| Compound | System | Method | Remark | Log10 of the uptake rate on Cu(111) over that on SiO2 (150 °C) | Log10 of the uptake rate on Cu(111) over that on SiO2 (250 °C) |
|---|---|---|---|---|---|
| bare Cu(111) vs. a-SiO2 (4.1 OH/nm²) | initial uptake of pentakis(dimethylamido)tantalum after the inhibitor (dimethylamino)trimethylsilane (100 Pa; a full layer wherever it stays), precursor gas at 10 Pa | transition-state theory on rev-vdW-DF2//r²SCAN+rVV10 (no better than guessing on published processes) | this method missed its lab check on sticking probabilities; first steps on ideal surfaces, not a film's selectivity; one patch of a glass that a learned potential made; the slab has a lower form; this approach missed its lab check on selectivity; uptake on Cu(111) may be too high; uptake on SiO2 may be too high | 43.5 | 35.5 |